Simulation summary

compound, space group, theory, remark, ΔEf [eV atom⁻¹]
GaIn₃Te₂Se₂, "Pm, monoclinic", LDA, doubtful: it includes the strain energy of another functional's geometry, -0.37
Zr₂O, "Pnnm, orthorhombic", HSE06, doubtful: it includes the strain energy of another functional's geometry, -1.89
AlIn₇P₄As₄, "Pm, monoclinic", r2SCAN, -, -0.40
Y₆CSe₅, "C2/m, monoclinic", OFR2, doubtful: it includes the strain energy of another functional's geometry, -1.78
Zr6NiGe2, P-62m, LDA, doubtful: it includes the strain energy of another functional's geometry, -0.61
Pb₁₁SnAg₂Ni₆, "Pm, monoclinic", r2SCAN, -, 0.09
La3RhSe2, I4/mmm, PET-MAD-S 1.6 (machine-learned potential), -, -1.78
GaAl₂Ni₆Y₆, "Immm, orthorhombic", r2SCAN, -, -0.56
Zr2TiPt2NiGe3, Imm2, TM, doubtful: it includes the strain energy of another functional's geometry, -0.85
Ta₂ZrSi₂, "P4/mbm, tetragonal", r2SCAN+D3(BJ)-ATM+SOC, doubtful: it includes the strain energy of another functional's geometry, -0.71
Bi₂PtSe, "R3̄m, rhombohedral", r2SCAN, -, -0.24
Ir3Rh5, P4/mmm, optB88-vdW, doubtful: it includes the strain energy of another functional's geometry, 0.00
Sn₃GeTe₄, "Amm2, orthorhombic", vdW-DF, -, -0.23
Ba2SrReO6, C2/m, PBEsol, -, -2.55
PdCa₃, "Pnma, orthorhombic", HSE06, doubtful: it includes the strain energy of another functional's geometry, -0.46
CuI₂Br, "P2₁/m, monoclinic", r2SCAN, -, -0.36
OsKOCl₄, "C2/m, monoclinic", HSE06+D3(BJ), doubtful: it includes the strain energy of another functional's geometry, -1.08
ScLa₃O₆, "R3̄, rhombohedral", SevenNet-l3i5 (machine-learned potential), -, -3.47
U4B3C5, Pmm2, SevenNet-0 (machine-learned potential), -, -0.45
Ga₈Cu₃Pd₂, "Cmmm, orthorhombic", r2SCAN, -, -0.23
TiZrGe₂O₈, "I4̄, tetragonal", RPA@r2SCAN, -, -2.61
MgSc2Ir, Fm-3m, MACE-MPA-0 (machine-learned potential), -, -0.56
ZnMgSr₂, "Fm3̄m, cubic", HSE06, doubtful: it includes the strain energy of another functional's geometry, -0.06
Ti₂Ge, "I4/mmm, tetragonal", PET-OMat-S (machine-learned potential), -, -0.60
Hf₂Se, "P6₃/mmc, hexagonal", r2SCAN, -, -0.93
ZrMo2O8, P-3m1, LDA, doubtful: it includes the strain energy of another functional's geometry, -2.60
Al₂IrV, "Fm3̄m, cubic", r2SCAN-L, doubtful: it includes the strain energy of another functional's geometry, -0.69
Al₆NiCo₃W₆, "P6̄, hexagonal", HSE06, doubtful: it includes the strain energy of another functional's geometry, 0.21
InCa₃O, "Pm3̄m, cubic", rev-vdW-DF2, -, -1.55
NbRu3Ni2Al4, Amm2, SevenNet-0 (machine-learned potential), -, -0.66
Al₃PtY₃Si₂, "P6̄2m, hexagonal", r2SCAN, -, -0.96
Bi₃Hg₄Ba₄K₄Sb, "P4̄3m, cubic", LDA, doubtful: it includes the strain energy of another functional's geometry, -0.64